First-principles data

crystal & case & method & remark & shortest edge of the pseudocubic cell [Å] & middle edge of the pseudocubic cell [Å] & longest edge of the pseudocubic cell [Å] \\
\hline
t-phase ZrO$_2$ (P42/nmc) with 3.12% Ba (cation-site basis) and 1.56% compensating O vacancies (O-site basis) & epitaxially strained to the (111) plane of the polar phase at +2% biaxial strain, in its own lowest-energy orientation, single Zr$_{31}$BaO$_{63}$ SQS & r2SCAN & not checked against measurements; the tetragonal cell is distorted, and is tetragonal only on average & 5.141 & 5.167 & 5.266 \\
antipolar orthorhombic (Pbca) ZrO2 with uncompensated vacancies on 1.56% of the O sites & stress-free, Zr32O63 cell & PBEsol & not checked against measurements & 5.022 & 5.062 & 5.248 \\
Sr-doped m-HfO$_2$ (P21/c), 6.25 cat% Sr, with 3.12% compensating O vacancies & epitaxially strained to the (001) plane of the polar phase at +2% biaxial strain, in its own lowest-energy orientation, single Hf$_{30}$Sr$_2$O$_{62}$ SQS & LDA & not checked against measurements & 5.081 & 5.109 & 5.311 \\
t-phase HfO$_2$ (P42/nmc) with 6.25% Sc (cation-site basis) and 1.56% compensating O vacancies (O-site basis) & epitaxially strained to the (111) plane of the polar phase at -2% biaxial strain, in its own lowest-energy orientation, single Hf$_{30}$Sc$_2$O$_{63}$ SQS & PBEsol & not checked against measurements; the tetragonal cell is distorted, and is tetragonal only on average & 5.059 & 5.063 & 5.180 \\
co-substituted orthorhombic Hf$_{0.5}$Zr$_{0.5}$O$_2$ (space group Pbcn, No. 60) with 6.25% Gd occupancy of the cation sites and 3.12% F occupancy of the anion sites & stress-free, Hf$_{15}$Zr$_{15}$Gd$_2$O$_{62}$F$_2$ SQS supercell, one configuration & r2SCAN & not checked against measurements & 4.995 & 5.239 & 5.734 \\
monoclinic ZrO$_2$, space group P21/c, with Sc on 3.12% and Nb on 3.12% of cation sites & stress-free, Zr$_{30}$ScNbO$_{64}$ SQS supercell, one configuration & r²SCAN+rVV10 & not checked against measurements & 5.120 & 5.224 & 5.283 \\
tetragonal (P42/nmc) ZrO$_2$:Ta,N with Ta at a cation-site fraction of 12.5% and N at an anion-site fraction of 6.25% & stress-free, Zr$_{28}$Ta$_4$O$_{60}$N$_4$ SQS supercell, one configuration & HSE06 & not checked against measurements & 5.070 & 5.076 & 5.252 \\
antipolar Pbca-Hf$_{0.5}$Zr$_{0.5}$O$_2$ with 6.25% of the host cations replaced by scandium and 1.56% of the oxygen sites left vacant to compensate & epitaxially strained to the (111) plane of the polar phase at +1% biaxial strain, in its own lowest-energy orientation, single Hf$_{15}$Zr$_{15}$Sc$_2$O$_{63}$ SQS & r²SCAN+rVV10 & not checked against measurements & 5.039 & 5.104 & 5.250 \\
Be-doped m-Hf$_{0.5}$Zr$_{0.5}$O$_2$ (P21/c), 3.12 cat% Be, with 1.56% compensating O vacancies & epitaxially strained to the (001) plane of the polar phase at +2% biaxial strain, in its own lowest-energy orientation, single Zr$_{16}$Hf$_{15}$BeO$_{63}$ SQS & r2SCAN & not checked against measurements & 5.138 & 5.150 & 5.366 \\
tetragonal P42/nmc ZrO$_2$ with Sc and Nb substituting 6.25% and 6.25% of the cations, respectively & stress-free, Zr$_{28}$Sc$_2$Nb$_2$O$_{64}$ SQS supercell, one configuration & PBEsol & not checked against measurements & 5.058 & 5.063 & 5.178 \\
polar orthorhombic (Pca21) ZrO$_2$ with Sc on 6.25% of the cation sites and compensating vacancies on 1.56% of the O sites & epitaxially strained to the (001) plane of the polar phase at +3% biaxial strain, in its own lowest-energy orientation, single Zr$_{30}$Sc$_2$O$_{63}$ SQS & r²SCAN+rVV10 & not checked against measurements & 4.970 & 5.212 & 5.418 \\
t-phase ZrO$_2$ (P42/nmc) with 3.12% Zn (cation-site basis) and 1.56% compensating O vacancies (O-site basis) & epitaxially strained to the (001) plane of the polar phase at 0% biaxial strain, in its own lowest-energy orientation, single Zr$_{31}$ZnO$_{63}$ SQS & PBEsol & not checked against measurements & 5.049 & 5.067 & 5.251 \\
Nd-doped m-ZrO$_2$ (P21/c), 6.25 cat% Nd, with 1.56% compensating O vacancies & epitaxially strained to the (111) plane of the polar phase at 0% biaxial strain, in its own lowest-energy orientation, single Zr$_{30}$Nd$_2$O$_{63}$ SQS & PBEsol & not checked against measurements & 4.953 & 5.090 & 5.305 \\
monoclinic HfO$_2$, space group P21/c, with Ba on 3.12% and Nb on 6.25% of cation sites & stress-free, Hf$_{29}$Nb$_2$BaO$_{64}$ SQS supercell, one configuration & HSE06 & not checked against measurements & 5.146 & 5.188 & 5.315 \\
tetragonal Hf$_{0.5}$Zr$_{0.5}$O$_2$ in P42/nmc with Si at 6.25% of the cation sites and uncompensated O vacancies at 3.12% of the O sites & stress-free, Hf$_{15}$Zr$_{15}$Si$_2$O$_{62}$ SQS supercell, one configuration & r2SCAN & not checked against measurements; the tetragonal cell is distorted, and is tetragonal only on average & 5.065 & 5.071 & 5.208 \\
P42/nmc ZrO$_2$ containing 3.12 cation% La, 3.12 cation% Gd and compensating vacancies on 1.56% of O sites & stress-free, Zr$_{30}$LaGdO$_{63}$ SQS supercell, one configuration & HSE06 & not checked against measurements & 5.106 & 5.109 & 5.219 \\
monoclinic (P21/c) ZrO2 with Ga on 3.12% of the cation sites and F on 1.56% of the anion sites & stress-free, one quasi-random Zr31GaO63F cell & r2SCAN & not checked against measurements & 5.153 & 5.207 & 5.344 \\
antipolar Pbca-ZrO$_2$ with 6.25% of the host cations replaced by yttrium and 1.56% of the oxygen sites left vacant to compensate & epitaxially strained to the (001) plane of the polar phase at 0% biaxial strain, in its own lowest-energy orientation, single Zr$_{30}$Y$_2$O$_{63}$ SQS & r2SCAN & not checked against measurements & 5.070 & 5.088 & 5.296 \\
non-polar orthorhombic (Pbcn) HfO2 with Sc on 3.12% of the cation sites and Ta on 3.12% of the cation sites & stress-free, one quasi-random Hf30ScTaO64 cell & PBEsol & not checked against measurements & 4.897 & 5.196 & 5.714 \\
monoclinic Hf$_{0.5}$Zr$_{0.5}$O$_2$ (P21/c) alloyed with Ti at 25% of the metal sites & stress-free, Hf$_{12}$Zr$_{12}$Ti$_8$O$_{64}$ SQS supercell, one configuration & r²SCAN+rVV10 & not checked against measurements & 5.034 & 5.127 & 5.241 \\
antipolar Pbca-HfO$_2$ with 3.12% of the host cations replaced by calcium and 1.56% of the oxygen sites left vacant to compensate & epitaxially strained to the (111) plane of the polar phase at -1% biaxial strain, in its own lowest-energy orientation, single Hf$_{31}$CaO$_{63}$ SQS & r²SCAN+rVV10 & not checked against measurements & 4.986 & 5.051 & 5.212 \\
Pbca-phase HfO$_2$:Y (Y on 6.25% of cation sites) with compensating vacancies on 1.56% and further uncompensated vacancies on 1.56% of O sites & stress-free, Hf$_{30}$Y$_2$O$_{62}$ SQS supercell, one configuration & LDA & not checked against measurements & 4.978 & 5.011 & 5.190 \\
monoclinic (P21/c) HfO2 with La on 6.25% of the cation sites, compensating vacancies on 1.56% of the O sites and uncompensated vacancies on 1.56% of the O sites & stress-free, one quasi-random Hf30La2O62 cell & HSE06 & not checked against measurements & 5.142 & 5.208 & 5.315 \\
t-phase HfO$_2$ (P42/nmc) with 6.25% Al (cation-site basis) and 1.56% compensating O vacancies (O-site basis) & epitaxially strained to the (001) plane of the polar phase at +2% biaxial strain, in its own lowest-energy orientation, single Hf$_{30}$Al$_2$O$_{63}$ SQS & r²SCAN+rVV10 & not checked against measurements; the tetragonal cell is distorted, and is tetragonal only on average & 4.997 & 5.098 & 5.327 \\